1. strontium hexafluoroplumbate [R-3]: PET-MAD-S 1.6 (machine-learned potential) (remark: without LO-TO splitting) highest zone-center phonon frequency 570 cm-1
2. Co$_2$Ga$_2$Ge [P-3m1]: LDA (VWN) computed band gap 0.0 eV
3. BaSr$_2$AlO$_4$F [I4/mcm], -0.8% biaxial strain in the (110) plane: GGA-PBEsol hole mass (harmonic mean over directions) 1.812 m_e, energy relative to the unstrained cell 1.198 meV/atom, mean in-plane stress, positive in tension -1.673 GPa
4. Ta$_3$W$_3$Ti$_2$ [Immm], at 16 GPa: PET-OMAD-S (machine-learned potential) volume 15 Å³/atom
5. UPtAs$_2$ [P4/nmm]: HSE06 computed band gap 0.0 eV
6. VMo$_2$ [P2$_1$/m]: SCAN (remark: doubtful: it includes the strain energy of another functional's geometry) formation energy -0.1 eV/atom
7. Zr$_7$Ni$_6$ [R-3m]: HSE06 density of states within about 0.4 eV of the Fermi level 0.766 states/eV per atom
8. MgCd$_3$S$_3$Se [Fmmm]: HSE06 volume 20 Å³/atom
9. Hf$_2$MnNi$_3$ [R-3m]: GGA-PBEsol volume 14 Å³/atom
10. Na2Sb2TeSe3 [P1]: HSE06 computed band gap 1.2 eV
11. MnInF$_6$ [R-3m]: optPBE-vdW density of states within about 0.2 eV of the Fermi level 0.194 states/eV per atom, spin polarisation near the Fermi level -6.82 %, largest spin moment on one atom 2.545 μB
12. In$_3$Al$_4$AsBi$_6$ [R3m], +0.8% uniaxial strain along [0001]: r²SCAN lattice constant a 4.544 Å, lattice constant c 78.82 Å, density 6.296 g/cm³, mean distance to the nearest neighbour 2.764 Å, shortest distance from Al to its first shell of neighbours 2.759 Å, longest distance from Al to its first shell of neighbours 2.776 Å
13. Ga$_2$AlBN$_4$ [Pm]: MACE-MPA-0 (machine-learned potential) formation energy -0.7 eV/atom
14. Sn$_9$Si$_2$C [P3m1], -2.4% uniaxial strain along [1-100], other dimensions held: r²SCAN mean distance to the nearest neighbour 2.556 Å, shortest distance from C to its first shell of neighbours 2.199 Å, longest distance from C to its first shell of neighbours 2.199 Å
15. monoclinic perovskite bismuth manganite [C2/c], no spin: r²SCAN density of states within about 0.4 eV of the Fermi level 1.016 states/eV per atom, energy relative to the ferromagnetic start 2179 meV per Mn atom
16. Ir5Au [P4/mmm]: r²SCAN elastic constant C33 428.4 GPa, elastic constant C44 137.7 GPa, Poisson's ratio (Hill average) 0.297, longitudinal speed of sound in a polycrystal 4.844 km/s, transverse speed of sound in a polycrystal 2.601 km/s, elastic Debye temperature 352.1 K
17. Ti$_4$RuPd [P4/mmm]: optPBE-vdW computed band gap 0.0 eV
18. MnPdN$_2$ [I-42d], -3.6% uniaxial strain along [100]: GGA-PBEsol density of states within about 0.2 eV of the Fermi level 0.711 states/eV per atom, energy relative to the unstrained cell 3.264 meV/atom, uniaxial stress, positive in tension -3.098 GPa
19. magnesium metavanadate [P-31m]: GGA-PBEsol formation energy -2.4 eV/atom; vs measured: MgV2O6 (C2/m): formation enthalpy -526.19 kcal/mol (298 K)
20. Co$_2$Al$_3$ [P-3m1]: PBEsol+DMFT largest lasting moment of a d shell in the paramagnet 0.178 μB, largest instantaneous moment of a d shell 1.333 μB, mass enhancement of the quasiparticles 1.340
21. RbPbTe2 [I4/mcm]: PET-OMat-S (machine-learned potential) (remark: without LO-TO splitting) highest zone-center phonon frequency 114 cm-1
22. RuCoIr$_6$ [P4/mmm]: LDA density of states within about 0.2 eV of the Fermi level 1.144 states/eV per atom
23. PbH4 [C2/c]: GW (G0W0@r2SCAN) computed band gap 6.2 eV
24. Cd$_3$Hg$_2$ZnSe$_6$ [P3m1], on the lattice of Cd3Hg2ZnS6: r²SCAN computed smallest direct gap 0.501 eV